First-principles data

## β-cristobalite silica in I-42d
LDA results
E_form: -3.14 eV per atom
measured: SiO2 (phase not stated): formation enthalpy = -910.9 kJ/mol (298.15 K, solid)

## Hf2VMoGa2 in P-4m2
HSE06 results
density of states N(E) averaged over approximately EF ± 0.2 eV: 0.461 states/eV per atom